First-principles data

An In atom (bonded to 5 O; 3.59 Å from the defect) at an O vacancy (charge 0; the missing O was bonded to 1 In and 2 Zn; nearest metals In at 1.7 Å, Zn at 1.7 Å, Zn at 2.6 Å, In at 3.5 Å and In at 3.6 Å) in a-In-Zn-O (cation ratio In:Zn = 5:1) was studied in HSE06 on r2SCAN geometries (remark: such values missed their lab check, which had only other elements; a learned potential made the glass), where its C_Q (e²qQ/h) of ¹¹⁵In equals -116 MHz.
Within r2SCAN-D4//ωB97X-D3(BJ), the gas-phase dissociative ionization e⁻ + SiH3(NEt2) → SiH2(NEt2)⁺ + H + 2 e⁻ (remark: not checked against measurements) is found to have a thermochemical threshold at 0 K of 9.80 eV.
Within BEEF-vdW on rev-vdW-DF2 geometries, an ordered monolayer of the phosphonic acid C4H11O3P (R-PO(OH)2 → RPO3H* + H*, R = butyl, H* on a surface anion) on bare (001)-oriented monoclinic WO3 surface (1.84 molecules per nm², 1 per cell) (remark: this kind of calculation missed its lab check; such changes were mostly too negative; protons moved, so the layer isn't quite the equation's product) is found to have a change in work function after coating, taken as the vacuum-level step with band bending neglected of -1.18 eV.
Within r2SCAN+rVV10, a neutral Sb atom on Ge's site in Ge(001)-(2×1):Cl (1.28 nm² cell) is found to have an average distance from the antimony atom in the uppermost atomic layer to the host atoms bonded to it of 2.73 angstrom, a bond length averaged over all bonds from a second-atomic-layer Sb atom to the host lattice of 2.66 angstrom, a mean length of the Sb atom's bonds to the host (in the third atomic layer (between the dimer rows)) of 2.66 Å, a mean length of the Sb atom's bonds to the host (in the third atomic layer (under a dimer row)) of 2.63 Å, a mean length of the Sb atom's bonds to the host (in the fourth atomic layer (between the dimer rows)) of 2.65 Å and a mean length of the Sb atom's bonds to the host (in the fourth atomic layer (under a dimer row)) of 2.62 Å.
Within RPBE on r2SCAN+rVV10 geometries, a hexagonal wurtzite Al0.67Sc0.33N(0001) slab between the C-terminated (111) surfaces of two TaC electrodes shorted together (8 cation planes thick, ordered alloy with zigzag chains of the rarer cation, rock-salt TaC strained to fit the film, abrupt single-domain model) (remark: not checked against measurements) is found to have an E_z in the film (+z along the out-of-plane polarization) of 2.1 MV/cm.
wurtzite AlN containing 16.7 at.% indium relative to total cations ((0001) film at 0% biaxial strain, one quasi-random Al40In8N48 cell, single domain) was studied in r2SCAN+rVV10 (remark: this method missed its lab check), where its out-of-plane d33,f of a substrate-clamped film equals 3.80 pm/V.
Within HSE06 hybrid DFT, the complex formed by F incorporated on the O sublattice and C incorporated on the O sublattice in baddeleyite-type hafnium oxide (charge +2, spin 1/2, on the O site with 3 Hf at a mean 2.08 Å and the O site with 3 Hf at a mean 2.08 Å, about C1 symmetry, nucleus: O with 4 Hf at 2.12 to 2.25 Å, 3.19 Å from the atom with the most spin) is found to have a ¹⁷O isotropic hyperfine coupling constant of -6.54 MHz, an anisotropic ¹⁷O hyperfine coupling constant b (A∥ = a + 2b) of -2.12 MHz, a ¹⁷O quadrupole coupling constant of -0.87 MHz, an electric field gradient asymmetry parameter of 0.54, an atomic spin population (Voronoi partitioning) of 0.018 electrons and a s-orbital spin population in the atom's PAW sphere of 0.001 electrons.
The recoil ejection of Br from the surface of hydrogen-terminated silicon (100)-(2×1) with singly capped dimer atoms and 6.8 × 10¹⁴ cm⁻² of bromine in place of hydrogen (kick along the outward normal to the Br atom, which has 1 Br-Si bond to the surface and is outermost, 1.18 nm² cell at 0 K) was studied in r2SCAN meta-GGA (remark: this method missed its lab check on differences between elements' cohesive energies), where its E_removal (neutral Br to infinite separation, unrelaxed) equals 3.53 eV.
Within PBE0-D3(BJ)//ωB97X-D3(BJ), the gas-phase dissociative electron attachment e⁻ + nPr → C2H5 + CH2⁻ (parent molecule: propyl radical) (remark: not checked against measurements) is found to have a thermochemical threshold at 0 K of 3.60 eV.
Sn on Mo's site in 2H-MoSe2 [P63/mmc] was studied in r2SCAN+rVV10, where its Sn–Se nearest-neighbour bond length for charge +1 equals 2.65 angstrom, its off-center distance of the Sn dopant, charge state +1 equals 0.07 angstrom, its Sn–Se nearest-neighbour bond length for charge 0 equals 2.64 angstrom, its off-center distance of the Sn dopant, charge state 0 equals 0.06 angstrom, its Sn–Se nearest-neighbour bond length for charge -1 equals 2.62 angstrom and its off-center distance of the Sn dopant, charge state -1 equals 0.10 angstrom.
Within ωB97M-V//ωB97X-D3(BJ), gaseous WF2Cl2 (name: dichlorodifluorotungsten) is found to have an energy of the relaxed cation relative to the cation at the neutral geometry of -0.52 eV and an anion relaxation energy (E_relaxed − E_neutral geometry) of -1.58 eV.
The reaction 1/2 Cl2(g) → Cl(surface) on Cl adsorbed on clean Al(100), coverage 18.9 nm⁻² (1.27 nm² cell) was studied in r2SCAN+rVV10 (remark: this method missed its lab check; a rebuilt layer, which a real surface needn't reach), where its mean reaction energy between zero coverage and this coverage equals -2.27 eV and its incremental reaction energy, averaged from 12.6 per nm² up to this coverage equals -2.02 eV.
An In atom (bonded to 6 O; to 5 O without the defect; 3.07 Å from the defect) at interstitial H (charge -1; as a hydroxyl; nearest metals Zn at 2.1 Å, In at 2.4 Å, Zn at 2.5 Å, Zn at 2.6 Å and Zn at 2.9 Å) in amorphous oxide with a metal composition of In:Ga:Zn = 5:1:6 was studied in LAK on r2SCAN geometries (remark: such values missed their lab check, which had only other elements; a learned potential made the glass; the structure isn't a minimum in HSE06; it may ionize in a larger cell; metals trap two of the electrons, and in HSE06 such forms are almost never as stable as charge +1; includes a lasting rearrangement of the glass), where its C_Q (e²qQ/h) of ¹¹⁵In equals 108 MHz.
Within CCSD(T)//ωB97X-D3(BJ), gaseous Se(NH2)(OiPr) (name: amido(isopropoxo)selenium) (remark: not checked against measurements; the ion is at best metastable) is found to have a first adiabatic ionization energy of 8.02 eV.
Cu incorporated on the Ga sublattice in gallium nitride (GaN) (charge -1, spin 1/2, about Cs symmetry, nucleus: N with 3 Ga at 1.92 Å and 1 Cu at 1.96 Å, 1.96 Å from the atom with the most spin) was studied in r2SCAN on HSE06 geometries (remark: in a test radical the isotropic part was over 25% off the all-electron value), where its isotropic hyperfine parameter A_iso of ¹⁴N equals 30.6 MHz and its ¹⁴N anisotropic hyperfine constant b (A∥ = a + 2b) equals 9.33 MHz.
An O atom (bonded to 3 Al at 1.78 to 1.89 Å; 2.9 Å from the defect's centre; 5.3 Å into the amorphous Al2O3 from the interface) at an O vacancy with added Cl (charge +1; 5.2 Å into the amorphous Al2O3 from the interface) in a stack of amorphous Al2O3 on an amorphous InGaZnO4 substrate was studied in PBEsol ΔSCF on HSE06 geometries (remark: atoms' shifts narrowly missed their lab check; one small model of the interface), where its defect-induced shift in the O 1s binding energy of the same atom equals 0.66 eV, its O 1s binding-energy shift excluding final-state screening, vs. the same atom with no defect equals 0.79 eV and its final-state (screening) contribution to the O 1s binding energy shift relative to the same atom in the defect-free structure equals -0.13 eV.
Within PBEsol ΔSCF on r2SCAN+rVV10 geometries, an F atom (bonded to Al of the surface; accepting an H bond from F, accepting 2 H bonds from N) of reacted F2 (split into HF (with H from the slab, with no bond to the surface) and F (on Al)) on NH2/NH3-terminated AlN(0001) (3:1, one adsorbate on each top Al atom) (coverage 1.00 per nm²) (remark: not checked against measurements; the slab has an unscreened polarization field; other products may be lower) is found to have a F 1s core-electron binding energy shift (ΔCEBE) relative to F bound to F in an isolated F2 molecule of -7.23 eV.
the reaction MoO2Cl2* + B* → MoO2Cl* + BCl* on Mo(110) was studied in harmonic transition-state theory on r2SCAN+rVV10//rev-vdW-DF2 (remark: the same calculation in rev-vdW-DF2 missed its lab check on barriers), where its log10 of the site-normalized forward rate constant in s⁻¹ at unit coverages, 200 °C equals 2.4, its log10 of the site-normalized forward rate constant in s⁻¹ at unit coverages, 300 °C equals 4.2, its log10 of the site-normalized forward rate constant in s⁻¹ at unit coverages, 400 °C equals 5.5 and its log10 of the reverse rate coefficient in s⁻¹ per surface site at 300 °C, for unit coverages of the reacting species equals 7.2.
Within transition-state theory on RPBE//r2SCAN+rVV10, the etch step (*Ge)2(*GeH)GeF + H2O(g) → (*Ge)(*GeH)GeF(OH) + *GeH (H2O breaking the Ge-Ge back bond) on Ge(100)-(2×1):H with one H per dimer atom (1.28 nm² cell) (remark: r2SCAN+rVV10 missed its lab check on barriers) is found to have a decadic logarithm of the barrier-crossing frequency per vacant site in s⁻¹ from the gas at 1 Torr and 25 °C of -24.2, a decadic logarithm of the barrier-crossing frequency per vacant site in s⁻¹ from the gas at 1 Torr and 250 °C of -12.9 and a decadic logarithm of the barrier-crossing frequency per vacant site in s⁻¹ from the gas at 1 Torr and 600 °C of -6.7.
Within DFT (PBEsol), w-Al0.75Sc0.25N with 6.25% Hf and 2.08% compensating vacancies on the cation sublattice ((0001) film at -2% biaxial strain, one quasi-random Al32Sc12Hf3N48 cell) (remark: not checked against measurements) is found to have a longitudinal bulk acoustic wave velocity along the c axis, open circuit of 8.14 km s⁻¹.
A Hf atom (bonded to 7 O at 2.04 to 2.29 Å; 6.4 Å into the orthorhombic Hf0.5Zr0.5O2 from the interface) in a stack of interface model of orthorhombic Hf0.5Zr0.5O2(100) on a-Al2O3 was studied in HSE06 hybrid DFT (remark: one small model of the interface; the alloy is an ordered stand-in), where its ground-state Hf partial charge from intrinsic atomic orbitals equals 1.55 e.
An Al monovacancy in Pd2Al3 [P-3m1] (site of multiplicity 2 and symmetry 3m.) was studied in r2SCAN + dilute-defect thermodynamics (remark: this method missed its lab check on diffusion in compounds), where its Arrhenius formation energy at 300 °C at exact stoichiometry equals 2.38 eV, its apparent defect formation energy at 300 °C, 0.2 at.% excess Al equals 2.61 eV and its apparent defect formation energy at 300 °C, 0.2 at.% excess Pd equals 1.98 eV.
Within RPBE on rescaled r2SCAN geometries, a self-supporting film (orientation (111), thickness 1.83 nm) of titanium nitride (TiN) [Fm-3m] (15 atomic layers, both faces Ti-terminated) (remark: not checked against measurements) is found to have an E − E_bulk per atom (0 K, μ of excess atoms set to that of metallic Ti) of 0.101 eV per atom and a nominal-area surface energy γ (0 K, excess atoms at the chemical potential of bulk Ti metal) of 1.53 J/m2.
Within r2SCAN meta-GGA, the Σ49 (9-14)[11-2] symmetric tilt grain boundary in bcc Ta (remark: not checked against measurements) is found to have a work of separation of the perfect crystal along the grain boundary planes of 5.61 J/m2.